BaSrLa2Au4Sn4 (space group C2/m); DFT (r2SCAN); bulk modulus: 56 GPa
SrCu2O2 (space group I41/amd), -2% uniaxial strain along [001]; B1WC; theoretical Eg: 3.1 eV; vs measured: SrCu2O2 (I41/amd): band gap 3.2 eV (p-type)
SrSnSe2 (space group R-3m); BEEF-vdW; second-order elastic constant C13: 30.59 GPa; second-order elastic constant C33: 66.61 GPa; second-order elastic constant C44: 33.89 GPa; Voigt-Reuss-Hill Poisson ratio ν_VRH: 0.252; longitudinal wave speed cL in a polycrystal: 3.894 km s⁻¹; speed of sound (shear waves, polycrystal): 2.243 km s⁻¹
Ta3NbTi2C6 (space group P3m1); HISS; theoretical Eg: 0.0 eV
ZrNiCuSi2 (space group I-4m2), -1.2% uniaxial strain along [100]; HISS; near-Fermi-level density of states (DOS, window half-width ≈ 0.2 eV): 0.178 states/eV per atom; E(ε) − E(0): 1.352 meV per atom; uniaxial stress σ (positive in tension): -2.572 GPa
Cu2PbGeCl6 (space group R-3); DFT-PBEsol; bulk modulus: 37 GPa
SnVTe4 (space group P-6m2); r²SCAN+rVV10; crystal density: 6.522 g/cm3; ⟨dNN⟩: 2.880 Å; a-axis length: 3.687 Å; unit-cell parameter c: 14.71 Å; Sn-site bond length averaged over the 6 nearest neighbours: 3.030 Å
BSbO4 (space group F-43m); DFT (r2SCAN) (remark: doubtful: two programs disagree under PBEsol); mean atomic volume: 18 Å^3/atom